At the LDA level, cubic zinc-blende Al0.75Sc0.25N with 8.33% of the cations substituted by Zn and 8.33% by Hf (fully relaxed Al28Sc12Hf4Zn4N48 supercell, one special quasi-random structure) (remark: not checked against measurements) shows an energy relative to the wurtzite phase of 98.1 meV per formula unit.
At the rev-vdW-DF2 level, SiCl4 on the Si-terminated TiSi2(111) slab (Strukturbericht C54, initial F adatom density 13.2 per nm²) (in-plane cell area 1.36 nm²) (remark: the surface itself rearranges; the layer rearranges into a lower form than its reference; the layer has a lower arrangement that the search missed; the search may have missed a lower arrangement of the layer; may include a further rebuilding of the surface; the layer is metastable) shows a longest Cl-Si bond length within the adsorbate of 2.04 Å.
At the LAK on r²SCAN geometries level, a Ga atom (bonded to 4 O; 3.06 Å from the defect) at interstitial H (charge -1; as H on metal; nearest metals Zn at 1.6 Å, Zn at 1.8 Å, Ga at 3.1 Å, Ga at 3.1 Å and Zn at 3.3 Å) in amorphous gallium zinc oxide with an atomic Ga:Zn ratio of 1:1 (remark: such values missed their lab check; a learned potential made the glass; usually not the lowest form at this charge) shows a quadrupole coupling C_Q of ⁷¹Ga of -15.9 MHz.
According to RPBE//rev-vdW-DF2, the reaction MoH2Cp2* → MoHCp2* + H* on Mo(110) precovered with 1.1 (Cp) per nm² (in-plane cell area 1.75 nm²) (remark: an adsorbate's ring lies on the surface, and has nearly left its metal; it may split as it lands) has an activation barrier from the adsorbed reactant of 0.14 eV.
At the HSE06 level, Mo on W's site in free-standing monolayer WSe2 (2H) under 2% biaxial compression shows a most stable charge with Fermi level in mid gap of 0.00 e and an only stable charge of 0.00 e.
According to harmonic transition-state theory on r²SCAN+rVV10//rev-vdW-DF2, dissociation of adsorbed SiH3CH3 into adsorbed CH3 and SiH3 on the Si-terminated (112) surface of tetragonal MoSi2 carrying 8.1 Cl atoms per nm² (in-plane cell area 1.24 nm²) (remark: the same calculation in rev-vdW-DF2 missed its lab check on clean surfaces' barriers; the surface itself rearranges; the layer rearranges into a higher form than its reference, and a lower one may exist; the layer has a lower arrangement that the search missed; may include a further rebuilding of the surface) has a log10 of the backward rate constant in s⁻¹ (300 °C, per site at unit coverages) of -0.8.
According to transition-state theory on RPBE//r²SCAN+rVV10, the reaction SiH2Cl* → SiH2* + Cl* (decomposition of an adsorbed fragment; the group's Cl moves to a surface Ge atom that is three or more bonds from its site, and its Si atom bonds to a surface Ge atom that is two bonds from its site) at the two atoms of one dimer (Ge-SiH2Cl and Ge-Cl) on otherwise adsorbate-free Ge(001)-(2×1) (A = 2.56 nm² per surface cell) (remark: r2SCAN+rVV10 missed its lab check on barriers; a higher saddle may lie on the way; a state with two lone dangling bonds may have a lower, spin-polarized form; other bonds change too; the reference surface relaxed to a lower form) has a log10 of the rate constant of crossing the barrier in s⁻¹ (300 °C) of -0.3 and a log10 of the rate constant of crossing the barrier in s⁻¹ (400 °C) of 1.5.
At the HSE06 ΔSCF on r²SCAN+rVV10 geometries level, a surface Hf atom (bonded to 6 O; 0.9 Å below the adsorbate-free surface's top heavy atom) beside reacted SiF4 (split into F3Si (on Hf and O) and F (on Hf)) on clean m-HfO2(001) (surface concentration Γ = 0.95 nm⁻²) (remark: its lab check passed, but had no case like this; the surface is metastable, as it has a lower form; other products may be lower; less sure for a transition metal in a compound) shows a core-level Hf 4f7/2 binding-energy shift (relative to the substrate's own line) of 0.02 eV.
At the HSE06 on r²SCAN geometries level, an O atom (bonded to 3 Ga; 3.24 Å from the defect) at an O vacancy (charge 0; the missing O was bonded to 3 Ga; nearest metals Ga at 1.4 Å, Ga at 1.5 Å, Ga at 2.3 Å, Ga at 3.3 Å and Ga at 3.3 Å) in amorphous Ga2O3 (remark: such values missed their lab check; a learned potential made the glass) shows a quadrupole coupling C_Q of ¹⁷O of 5.61 MHz.
At the HSE06 level, vanadium replacing Ba in tetragonal barium titanate (remark: the perfect host is probably unstable at 0 K) shows a distance from the V atom to its nearest neighbour, O (charge +3) of 1.54 Å, a displacement of the V atom from the lattice site (charge +3) of 1.25 Å, a distance from the V atom to its nearest neighbour, O (charge +1) of 1.94 Å, a displacement of the V atom from the lattice site (charge +1) of 1.11 Å, a distance from the V atom to its nearest neighbour, O (charge 0) of 2.00 Å and a displacement of the V atom from the lattice site (charge 0) of 0.90 Å.
According to ωB97M-V//ωB97X-D3(BJ), the gas-phase ion-pair formation e⁻ + W(CO)5(py) → W(CO)4(py)⁻ + CO⁺ + e⁻ (py: pyridine) (remark: not checked against measurements) has a thermochemical threshold energy at 0 K of 14.42 eV.
According to r²SCAN+rVV10, a single Cr adatom at a close-packed step of Rh(100) (remark: the program warned about an electronic state; functionals disagree on its spin; the slab's magnetism may be an artefact) has an energy at the step's foot relative to the terrace of -0.450 eV.
At the rev-vdW-DF2 level, interstitial Cl in the subsurface region of the N-terminated ε-TaN (10-11) surface (1.2 Cl atoms/nm², lowest-energy site 2.15–4.3 Å below the surface) (remark: metastable, as a structure with a displaced host atom lies lower) shows a largest displacement of a host atom of 0.36 Å and a strain energy of the host lattice of 3.20 eV.
At the ωB97X-D3(BJ) level, the gas-phase ligand exchange NiH(tmeda)Cl + AlH3 → NiH2(tmeda) + AlH2Cl (tmeda: tetramethylethylenediamine) (remark: a ground state's spin is unsure) shows a Ni-Cl distance (reacting bond in the first reactant) of 2.23 Å, a Ni-Cl Mayer bond order (reacting bond in the first reactant) of 0.76 and a Hirshfeld charge on the Ni in the first reactant of 0.18 e.
According to DD-RSH-CAM, Zn on Mo's site in 2H-MoTe2 (space group P63/mmc) (remark: this charge state isn't settled) has a distance from the Zn atom to its nearest neighbour, Te (charge +1) of 2.70 Å, a displacement of the Zn atom from the lattice site (charge +1) of 1.00 Å, a distance from the Zn atom to its nearest neighbour, Te (charge 0) of 2.68 Å, a displacement of the Zn atom from the lattice site (charge 0) of 1.02 Å, a distance from the Zn atom to its nearest neighbour, Te (charge -1) of 2.73 Å and a displacement of the Zn atom from the lattice site (charge -1) of 0.32 Å.
According to LAK on r²SCAN geometries, CdTe (F-43m) with Cu on 3.12% of the Cd sites (4.5×10²⁰ cm⁻³) (periodic array of neutral dopants, at the undoped r2SCAN+rVV10 lattice, no spin-orbit coupling) (remark: not checked against measurements) has a shift of the valence band edge on doping (aligned at the host's cores) of 0.136 eV, a spectral weight kept by the valence band edge of 83 %, a share of the valence band edge on Cu of 15 %, a spin splitting of the valence band edge (minority minus majority) of 0.013 eV, a shift of the conduction band edge on doping (aligned at the host's cores) of 0.021 eV and a spectral weight kept by the conduction band edge of 100 %.
At the r2SCAN level, the vacancy-Ge pair (V_O–Ge_Al) in alpha-alumina (space group R-3c) (total magnetic moment 0 μB for q = +3 and 1 μB for q = +2, metastable configuration at q = +2) (remark: one charge is never the lowest (negative U); the pair isn't bound at some charges; such values missed their lab check) shows a relaxation energy (charge +3, from the geometry of charge +2) of 1.56 eV, a Huang Rhys factor (charge +3, from the geometry of charge +2) of 28, an effective phonon energy (charge +3, along the +3/+2 configuration coordinate) of 48 meV, a relaxation energy (charge +2, from the geometry of charge +3) of 1.57 eV, a Huang Rhys factor (charge +2, from the geometry of charge +3) of 28 and an effective phonon energy (charge +2, along the +3/+2 configuration coordinate) of 49 meV.
According to PBEsol, Si-doped, O-deficient polar orthorhombic Pca2_1 Hf0.5Zr0.5O2 with Si on 6.25% of cation sites and uncompensated vacancies on 1.56% of O sites (stress-free, single Hf15Zr15Si2O63 special quasirandom structure, collective polarization reversal through the Pbcm intermediate with oxygen crossing the cation planes) (remark: not checked against measurements) has a switching barrier of 183.6 meV per formula unit, an energy of the reversed state relative to the start, with the dopants left in place of 10.2 meV per formula unit and a spontaneous polarization (half the charge switched along c) of 82.4 μC/cm².
At the HSE06 level, Ge on Al's site next to Si on Al's site in wurtzite AlN (space group P63mc) (charge +1, spin 1/2, about Cs symmetry, nucleus: Al with 4 N at 1.88 to 1.90 Å, 3.16 Å from the atom with the most spin, mean of 2 alike) (remark: this charge is never the stable one) shows a net spin on the atom (in its Voronoi cell) of 0.008 electrons, a net s spin on the atom (in its PAW sphere) of 0.001 electrons, a net p spin on the atom (in its PAW sphere) of 0.001 electrons and a net d spin on the atom (in its PAW sphere) of 0.001 electrons.
According to HSE06 on r²SCAN geometries, an O atom (bonded to 2 In and 1 Zn at 1.98 to 2.15 Å) in a-InGaZnO (In:Ga:Zn = 2:1:3) (defect-free, melt-quenched sample 4) (remark: such values missed their lab check; a learned potential made the glass) has a quadrupole coupling C_Q of ¹⁷O of -3.86 MHz.
At the HISS level, the vacancy-S pair (V_O–S_O) in zinc oxide (total magnetic moment 0 μB for q = +2 and 1 μB for q = +1, metastable configuration at q = +1) (remark: one charge is never the lowest (negative U); this method missed its lab check) shows a transition level above valence band (+2/+1) of 2.59 eV and a transition level below conduction band (+2/+1) of 0.87 eV.
At the DD-r²SCAN level, Cr replacing Ga in CuAu-I ordered InGaAs2 (space group P-4m2) (ordered alloy, lowest-energy configuration for each charge state) (remark: not checked against measurements) shows a relaxation volume (charge -1, Fermi level at the valence band top) of 2.6 Å³, a relaxation volume (charge -1, Fermi level at the conduction band bottom) of -13.4 Å³, a slope of the formation energy with tensile biaxial strain in the (001) plane (charge -1, Fermi level at the valence band top) of -53 meV/% and a slope of the formation energy with tensile strain under uniaxial stress along [100] of the tetragonal cell (charge -1, Fermi level at the valence band top) of -26 meV/%.
According to LAK on r²SCAN geometries, an O atom (bonded to 4 Zn; 3.05 Å from the defect) at an O vacancy (charge 0; the missing O was bonded to 2 In and 2 Zn; nearest metals In at 1.8 Å, Zn at 1.8 Å, Zn at 2.5 Å, In at 2.7 Å and Zn at 3.1 Å) in amorphous In-Zn oxide (In:Zn = 1:2) (remark: such values missed their lab check; a learned potential made the glass) has a quadrupole coupling C_Q of ¹⁷O of -3.66 MHz.
According to HSE06 on r²SCAN geometries, an O atom (bonded to 4 In; 2.88 Å from the defect) at interstitial H (charge -1; as a hydroxyl; nearest metals In at 2.5 Å, In at 2.5 Å, In at 2.6 Å, In at 2.8 Å and In at 3.2 Å) in amorphous indium gallium oxide with an atomic In:Ga ratio of 3:1 (remark: such values missed their lab check; a learned potential made the glass; metals trap two of the electrons, and in HSE06 such forms are almost never as stable as charge +1; includes a lasting rearrangement of the glass) has a quadrupole coupling C_Q of ¹⁷O of -1.73 MHz.